1. clean W(110), surface W atom (bonded to 10 W, and to O of the adsorbate; 0.1 Å above the adsorbate-free surface's top heavy atom; one of 2 alike) beside intact adsorbed CoCp(CO)2, θ = 0.88 nm⁻²: r²SCAN+rVV10 (remark: at best metastable, as a reacted form is lower) shortest W–W bond length 2.69 Å, d_max(W–W) 3.25 Å, W(surface)-O(adsorbate) bond distance 2.31 Å